Simulation summary

| Compound | Symmetry | System | Theory | Remark | Result |
|---|---|---|---|---|---|
| zinc blende GaAs | - | +4.5% shear, axes [110] and [001] | GGA-PBEsol | - | E_strained − E_unstrained 7.702 meV per atom; shear stress τ 2.385 GPa |
| Cs2PtC2 | P-3m1 | -2.25% biaxial strain in the (10-10) plane | AM05 | - | E_strained − E_unstrained 14.93 meV per atom; average in-plane stress (σxx + σyy)/2 (tensile > 0) -3.372 GPa |
| W3MoO12 | I4mm, #107 | -1% isotropic strain within the (001) plane | PET-OMAD-S (machine-learned potential) | - | E_strained − E_unstrained 3.608 meV per atom; average in-plane stress (σxx + σyy)/2 (tensile > 0) -4.102 GPa |
| 2H-SiC | P63mc | -2% uniaxial strain along [1-100] | LDA | - | E_strained − E_unstrained 6.385 meV per atom; uniaxial stress (+ tensile, − compressive) -9.979 GPa |
| zinc blende BP | - | -1.5% isotropic strain within the (001) plane | MACE-MPA-0 (machine-learned potential) | - | E_strained − E_unstrained 3.376 meV per atom; average in-plane stress (σxx + σyy)/2 (tensile > 0) -3.155 GPa |
| BaTiO3 | Amm2, #38 | +3% isotropic strain within the (001) plane | MACE-MPA-0 (machine-learned potential) | - | E_strained − E_unstrained 20.73 meV per atom; average in-plane stress (σxx + σyy)/2 (tensile > 0) 7.661 GPa |
| wurtzite AlSb | - | +1.2% isotropic strain within the (0001) plane | PBE+D4 | - | E_strained − E_unstrained 3.160 meV per atom; average in-plane stress (σxx + σyy)/2 (tensile > 0) 1.411 GPa |
| Al2O3 | R3m, #160 | -3% isotropic strain within the (0001) plane | rigid-ion Morse (force field) | - | E_strained − E_unstrained 29.62 meV per atom; average in-plane stress (σxx + σyy)/2 (tensile > 0) -18.93 GPa |
| Mo3Mn3IrPt | Pm, #6 | +4.5% isotropic strain within the (001) plane | PET-OMat-S (machine-learned potential) | - | E_strained − E_unstrained 45.12 meV per atom; average in-plane stress (σxx + σyy)/2 (tensile > 0) 10.86 GPa |
| NiGe2 | Cmce, #64 | +1% isotropic strain within the (001) plane | vdW-DF-cx | doubtful | E_strained − E_unstrained 1.892 meV per atom |
| Sn3Si | P3m1 | -3% biaxial strain in the (0001) plane, other dimensions held | PBE+D3 | - | E_strained − E_unstrained 21.04 meV per atom; average in-plane stress (σxx + σyy)/2 (tensile > 0) -3.698 GPa |
| ST12 Ge | - | uniaxial strain ε = -0.75% along [110] | GFN1-xTB (tight binding) | - | E_strained − E_unstrained 0.358 meV per atom; uniaxial stress (+ tensile, − compressive) -0.681 GPa |
| GeBiSbTe4 | - | sheet, strained +3% along both in-plane axes | PET-MAD-S 1.6 (machine-learned potential) | - | E_strained − E_unstrained 11.03 meV per atom; mean normal membrane stress (tension positive) 2.455 N/m |
| Au3AgIn | P3m1, #156 | +1% isotropic strain within the (0001) plane | PET-OMat-S (machine-learned potential) | - | E_strained − E_unstrained 1.500 meV per atom; average in-plane stress (σxx + σyy)/2 (tensile > 0) 1.172 GPa |
| TaW3Ag | Cm, #8 | uniaxial strain ε = -2% along [001] | r²SCAN | - | E_strained − E_unstrained 7.794 meV per atom; uniaxial stress (+ tensile, − compressive) -7.702 GPa |
| rock salt PbSe | - | uniaxial strain ε = +0.8% along [110] | GGA-PBEsol | - | E_strained − E_unstrained 0.309 meV per atom; uniaxial stress (+ tensile, − compressive) 0.458 GPa |